Calculated properties

- Zr<sub>4</sub>C<sub>2</sub>SbS (No. 187): PBEsol frequency of the lowest Γ-point optical mode (negative values denote imaginary frequencies) 91.60 cm⁻¹
- wurtzite AlAs, +2% strain along [0001], no Poisson relaxation: PBEsol frequency of the lowest Γ-point optical mode (negative values denote imaginary frequencies) 70.48 cm⁻¹, ε<sub>∞</sub> (isotropic average) 9.660, directionally averaged long-wavelength refractive index 3.108 [experiment: unstrained AlAs (F-43m): refractive index = 2.97 (at 900 nm); unstrained AlAs (sphalerite, F-43m): electronic permittivity = 8.16 (extrapolated to high frequency)]
- Mg<sub>2</sub>TiGeO<sub>6</sub> (No. 12): rigid-ion Morse (force field) frequency of the lowest Γ-point optical mode (negative values denote imaginary frequencies) 107.5 cm⁻¹
- InGa<sub>3</sub>Al<sub>3</sub>Sb<sub>7</sub> (No. 160): PBEsol frequency of the lowest Γ-point optical mode (negative values denote imaginary frequencies) 24.77 cm⁻¹
- Hf<sub>3</sub>Ti<sub>2</sub>In<sub>3</sub> (No. 71): PBEsol frequency of the lowest Γ-point optical mode (negative values denote imaginary frequencies) 76.56 cm⁻¹
- Cu<sub>3</sub>Ag<sub>2</sub>In (No. 5): SevenNet-0 (machine-learned potential) (remark: doubtful: it relaxed to a cell whose proportions differ from the given one's by over 8%) frequency of the lowest Γ-point optical mode (negative values denote imaginary frequencies) 45.92 cm⁻¹
- YNiAl4Si2 (R-3m): PBEsol frequency of the lowest Γ-point optical mode (negative values denote imaginary frequencies) 98.93 cm⁻¹
- PdNiCuSn (No. 47), +3.6% [001]/[010] shear strain: r2SCAN frequency of the lowest Γ-point optical mode (negative values denote imaginary frequencies) 110.8 cm⁻¹
- Rb<sub>3</sub>NbO<sub>8</sub> (No. 121): r2SCAN frequency of the lowest Γ-point optical mode (negative values denote imaginary frequencies) 41.80 cm⁻¹, ε<sub>∞</sub> (isotropic average) 2.669, directionally averaged long-wavelength refractive index 1.634, extraordinary minus ordinary refractive index -0.001
- KLiVF6 (P312): CHGNet 0.3.0 (machine-learned potential) frequency of the lowest Γ-point optical mode (negative values denote imaginary frequencies) -148.2 cm⁻¹
- NiInSn (No. 216): PET-OMat-S (machine-learned potential) frequency of the lowest Γ-point optical mode (negative values denote imaginary frequencies) 133.2 cm⁻¹
- NpFe<sub>2</sub>Si<sub>2</sub> (No. 139), (001) biaxial strain, ε = +4.5%: MACE-MPA-0 (machine-learned potential) frequency of the lowest Γ-point optical mode (negative values denote imaginary frequencies) 71.69 cm⁻¹
- ZrS<sub>2</sub>Br<sub>2</sub> (No. 12): PET-OMAD-S+D3(BJ) (machine-learned potential) frequency of the lowest Γ-point optical mode (negative values denote imaginary frequencies) 64.00 cm⁻¹
- LiTiPb2O6 (R3): PBEsol frequency of the lowest Γ-point optical mode (negative values denote imaginary frequencies) 105.4 cm⁻¹
- Pd<sub>6</sub>AuCu (No. 123): MACE-MPA-0 (machine-learned potential) frequency of the lowest Γ-point optical mode (negative values denote imaginary frequencies) 89.06 cm⁻¹
- Zr<sub>2</sub>PtSi<sub>2</sub> (No. 71): PET-OMat-S (machine-learned potential) frequency of the lowest Γ-point optical mode (negative values denote imaginary frequencies) 104.7 cm⁻¹
- HfVMoGa<sub>4</sub> (No. 119): PET-OMAD-S (machine-learned potential) frequency of the lowest Γ-point optical mode (negative values denote imaginary frequencies) 91.52 cm⁻¹
- Ag<sub>2</sub>Si<sub>3</sub> (No. 194): PET-OMAD-S (machine-learned potential) frequency of the lowest Γ-point optical mode (negative values denote imaginary frequencies) 10.54 cm⁻¹
- NaBSe<sub>2</sub> (No. 122): PBEsol frequency of the lowest Γ-point optical mode (negative values denote imaginary frequencies) 68.49 cm⁻¹, ε<sub>∞</sub> (isotropic average) 6.184, directionally averaged long-wavelength refractive index 2.487, extraordinary minus ordinary refractive index -0.053
- Hg<sub>3</sub>SbI<sub>3</sub> (No. 6): PET-OMAD-S (machine-learned potential) frequency of the lowest Γ-point optical mode (negative values denote imaginary frequencies) 15.66 cm⁻¹
- RuScCs$_{2}$O$_{6}$ (Fm-3m, No. 225): PBEsol frequency of the lowest Γ-point optical mode (negative values denote imaginary frequencies) 118.8 cm⁻¹
- Ba<sub>2</sub>SrZr<sub>2</sub>HfO<sub>9</sub> (No. 164): SevenNet-0 (machine-learned potential) frequency of the lowest Γ-point optical mode (negative values denote imaginary frequencies) -90.58 cm⁻¹
- Ga<sub>4</sub>B<sub>3</sub>P<sub>7</sub> (No. 146): MACE-MPA-0 (machine-learned potential) frequency of the lowest Γ-point optical mode (negative values denote imaginary frequencies) 103.5 cm⁻¹
- PtBiS (No. 198): PBEsol frequency of the lowest Γ-point optical mode (negative values denote imaginary frequencies) 52.39 cm⁻¹
- B<sub>5</sub>AlN<sub>4</sub>As<sub>2</sub> (No. 146): GFN1-xTB (tight binding) frequency of the lowest Γ-point optical mode (negative values denote imaginary frequencies) 164.4 cm⁻¹
- CoNiRu (No. 156): SevenNet-0 (machine-learned potential) frequency of the lowest Γ-point optical mode (negative values denote imaginary frequencies) 77.12 cm⁻¹
- Li<sub>3</sub>WO<sub>3</sub>H<sub>3</sub> (No. 146): PBEsol frequency of the lowest Γ-point optical mode (negative values denote imaginary frequencies) 171.9 cm⁻¹, ε<sub>∞</sub> (isotropic average) 3.760, directionally averaged long-wavelength refractive index 1.939, extraordinary minus ordinary refractive index -0.096
- In<sub>4</sub>NPAs<sub>2</sub> (No. 156): PET-OMAD-S (machine-learned potential) frequency of the lowest Γ-point optical mode (negative values denote imaginary frequencies) 32.90 cm⁻¹
- SrAgPb (No. 189): PBEsol frequency of the lowest Γ-point optical mode (negative values denote imaginary frequencies) 53.67 cm⁻¹
- Mg2Zn3SeSTe3 (C2221): PET-OMAD-S+D3(BJ) (machine-learned potential) frequency of the lowest Γ-point optical mode (negative values denote imaginary frequencies) 27.37 cm⁻¹
- PrMgPO (R-3m): MACE-MPA-0 (machine-learned potential) frequency of the lowest Γ-point optical mode (negative values denote imaginary frequencies) 83.40 cm⁻¹
- MgCdRh<sub>8</sub>Zn<sub>4</sub>Sn<sub>2</sub> (No. 139): SevenNet-l3i5 (machine-learned potential) frequency of the lowest Γ-point optical mode (negative values denote imaginary frequencies) 74.80 cm⁻¹